Simulation summary

1. Pb2SnTiO6 in #99: PBEsol+U hole effective mass (harmonic mean over directions) 0.599 m0
2. α-quartz silicon(IV) oxide, (11-20) plane strained biaxially by +0.75%: PBE+D3(BJ) (remark: doubtful) hole effective mass (harmonic mean over directions) 3.162 m0
3. Sn2S3Se in #46: PBE+D3 (remark: doubtful) hole effective mass (harmonic mean over directions) 0.827 m0
4. A-type gadolinium sesquioxide: PBEsol hole effective mass (harmonic mean over directions) 1.004 m0, maximum local spin moment 6.778 Bohr magnetons
5. K2LiSb in Cmcm: WC hole effective mass (harmonic mean over directions) 1.508 m0
6. 4H-elemental silicon in #194, (11-20) plane strained biaxially by +2%: rSCAN hole effective mass (harmonic mean over directions) 0.254 m0 [experiment: unstrained Si (phase not stated): hole mass 0.16 m_e (lowest hole mass)]
7. HgZnS2 in #156, at 3 gigapascals: PBE hole effective mass (harmonic mean over directions) 0.198 m0
8. InS, sheet, +1.5% uniaxial strain in its plane, at right angles to a shortest lattice vector: PBE+SOC (remark: doubtful) hole effective mass (harmonic mean over directions) 3.125 m0